First-principles data

Q: What does r2SCAN and HSE06 give for O12 Ru2 Y5 (space group C2/m)?
A: The maximum polar-mode LO frequency ωLO is 750 1/cm.

Task: estimate the r2SCAN and HSE06 result for Ca6 Fe1 N5 (space group P63/mcm).
Answer: maximum polar-mode LO frequency ωLO 748 1/cm

Q: What does r2SCAN and r2SCAN+rVV10 give for Au3 Nb1 Se2 Te2 (space group Cmm2)?
A: The maximum polar-mode LO frequency ωLO is 275 1/cm.

Task: estimate the r2SCAN and HSE06 result for γ-MnS (space group P63mc).
Answer: maximum polar-mode LO frequency ωLO 350 1/cm

Q: What does r2SCAN meta-GGA give for Cu1 La1 S2 (space group P21/c)?
A: The maximum polar-mode LO frequency ωLO is 311 1/cm.

Task: estimate the r2SCAN meta-GGA result for Ba4 O10 Sn3 (space group I4/mmm).
Answer: maximum polar-mode LO frequency ωLO 699 1/cm

Task: estimate the r2SCAN meta-GGA result for lutetium metaphosphate (space group Cc).
Answer: maximum polar-mode LO frequency ωLO 1332 1/cm

Q: What does r2SCAN meta-GGA give for Li1 O8 Ta3 (space group C2/c)?
A: The maximum polar-mode LO frequency ωLO is 907 1/cm.

Task: estimate the r2SCAN meta-GGA result for cadmium sulfate (space group Cmcm).
Answer: maximum polar-mode LO frequency ωLO 1248 1/cm

Task: estimate the r2SCAN+rVV10 and PBEsol result for Cu1 Gd2 K1 Se4 (space group Cmcm).
Answer: maximum polar-mode LO frequency ωLO 214 1/cm

Q: What does r2SCAN meta-GGA give for KY(SeO3)2 (space group Pnma)?
A: The maximum polar-mode LO frequency ωLO is 878 1/cm.

Task: estimate the r2SCAN meta-GGA result for Ga1 N3 Sr3 (space group P63/m).
Answer: maximum polar-mode LO frequency ωLO 615 1/cm

Q: What does r2SCAN meta-GGA give for Ag1 Ba1 La1 O3 (space group P21/m)?
A: The maximum polar-mode LO frequency ωLO is 601 1/cm.

Q: What does r2SCAN and HSE06 give for LaYbO3 (space group Pnma)?
A: The maximum polar-mode LO frequency ωLO is 612 1/cm.

Task: estimate the r2SCAN and r2SCAN+rVV10 result for Au2 Ba1 Ge1 S1 Se3 (space group P1).
Answer: maximum polar-mode LO frequency ωLO 369 1/cm

Task: estimate the r2SCAN meta-GGA result for ZrTi2O6 (space group P1).
Answer: maximum polar-mode LO frequency ωLO 830 1/cm

Q: What does r2SCAN and HSE06 give for Gd1 O2 (space group C2/m)?
A: The maximum polar-mode LO frequency ωLO is 573 1/cm.

Task: estimate the r2SCAN and r2SCAN+rVV10 result for S6 Sb3 Sc1 (space group P21/m).
Answer: maximum polar-mode LO frequency ωLO 369 1/cm

Task: estimate the r2SCAN and r2SCAN+rVV10 result for S6 Ti1 Zr1 (space group Pm).
Answer: maximum polar-mode LO frequency ωLO 575 1/cm

Task: estimate the r2SCAN+U and HSE06 result for Mg2 Mn1 O6 W1 (space group R3).
Answer: maximum polar-mode LO frequency ωLO 808 1/cm

Task: estimate the r2SCAN meta-GGA result for Ca2BeSi2O7 (space group P-421m).
Answer: maximum polar-mode LO frequency ωLO 1107 1/cm

Task: estimate the r2SCAN+U and HSE06 result for Na3Co(CO3)(PO4) (space group P21).
Answer: maximum polar-mode LO frequency ωLO 1594 1/cm

Task: estimate the r2SCAN+U+rVV10 and HSE06 result for Cs4 Fe1 O3 (space group P-1).
Answer: maximum polar-mode LO frequency ωLO 596 1/cm

Q: What does r2SCAN+U and HSE06 give for Mn5O8 (space group C2/m)?
A: The maximum polar-mode LO frequency ωLO is 731 1/cm.